First-principles data

When interstitial H in amorphous InGaZnO4 (cooled at 3 K/ps) (168-atom sample no. 4, Fermi level at the conduction band minimum, against ½H2) is calculated with DD-PBE0 (remark: a learned potential made the glass; the activation energy is too high, to judge by measurements), the formation plus migration energy for long-range diffusion, from the lowest-energy site, charge state +1 is 0.74 eV.

We ran rev-vdW-DF2 on the surface reaction CH3C(C)C(C)CH2(ads) + O(ads) → CH2C(C)C(C)CH2(ads) + OH(ads) on Ru(10-15) and found that its length of the breaking C-H bond in the transition state is 1.48 Å, its H–O distance in the transition state, forming bond is 1.35 Å, its ν_imag of the transition state (magnitude, slab frozen) is 1512 1/cm, its transition-state net Bader charge of the adsorbate is -1.99 e and its change in forward activation energy on including zero-point energy is -0.17 eV.

When a free-standing (0001) film of 4 cation layers cut from layered hexagonal (P63/mmc) AlN (indices defined for lattice constants 3.3, 3.3, 4.1 Å, nothing adsorbed) is calculated with r2SCAN+rVV10 (remark: the same calculation in HSE06 missed its lab check; the k-mesh can miss a band edge), the ionisation energy from the bulk band edge (mean of both faces) is 5.01 eV.

We ran PBEsol ΔSCF on r2SCAN+rVV10 geometries on an N atom (in C2H11AlHfN3; bonded to 2 H and Hf; accepting an H bond from N) of the adsorbed product of the step Hf-N-H* + AlMe3 → Hf-N-AlMe2* + CH4 (earlier: HfCl4 binds at N-H and loses Cl as HCl, then NH3 replaces the grafted group's Cl with NH2, releasing HCl (three times)) on β-Si3N4 (0001) facet functionalized with NH2 at 6.0/nm² and NH at 6.0/nm² (surface concentration Γ = 0.67 nm⁻²) (remark: not checked against measurements; the product may have lower forms) and found that its nitrogen 1s core-electron binding energy shift (ΔCEBE) from N bonded to 3 H in gaseous NH3 is -4.72 eV.

When the reaction O-H* + Ru(cymene)(chd) → O-Ru(chd)(cymene·H)* (Ru(cymene)(chd) = (1,3-cyclohexadiene)(p-cymene)ruthenium) on OH-terminated amorphous HfO2 (6.7 OH nm⁻²) (slab cell with a surface area of 1.19 nm²) is calculated with HSE06-D3(BJ)//r2SCAN+rVV10 (remark: not checked against measurements; one patch of a glass that a learned potential made), the ΔEr for forming the adsorbed products from the non-interacting reactants is -0.20 eV.

We ran LAK on r2SCAN geometries on a Zn atom (bonded to 4 O; 2.41 Å from the defect) at interstitial H (charge -1; as H on metal; nearest metals Zn at 1.6 Å, Zn at 1.7 Å, Zn at 2.4 Å, Zn at 2.6 Å and Zn at 3.1 Å) in amorphous ternary oxide containing indium and zinc in a mole ratio of 1 to 5 (remark: such values missed their lab check; a learned potential made the glass; usually not the lowest form at this charge) and found that its ⁶⁷Zn quadrupole coupling constant (C_Q) is 33.3 MHz.

When the gas-phase dissociative electron attachment e⁻ + ZnH(iPr) → Zn(iPr)⁻ + H is calculated with r2SCAN-D4//ωB97X-D3(BJ) (remark: not checked against measurements), the thermochemical reaction threshold ΔE(0 K) is 2.44 eV.

We ran transition-state theory on r2SCAN+rVV10 on the reaction CoCp2 → C10H9Co* + H* (by C-H scission; CoCp2 = bis(cyclopentadienyl)cobalt) at a full inhibitor layer of aniline (bound by aniline → C6H6N* + ½ H2; 5.4 per nm²), less one molecule per cell, on bare Cu(111) (1.48 nm² cell, gas at 10 Pa) (remark: not checked against measurements; a higher saddle may lie on the way; an unconfirmed saddle; with estimated vibrations) and found that its Arrhenius activation energy for reaction from the adsorbed state (250 °C) is 2.92 eV, its log10(ν / s⁻¹) of the reaction out of the adsorbed state at 250 °C is 11.2, its log10 of the rate constant from the adsorbed state in s⁻¹ at 250 °C is -16.9, its log10 of the reverse rate constant in s⁻¹ at 250 °C is 7.7 and its log10 γ (γ = reaction probability per collision) at 250 °C is -27.2.